Calculated properties

Dy2Sc3S6 (C2/m)
functional: PBEsol
Eg (PBEsol, f bands excluded, Hubbard-I valence): 0.0 eV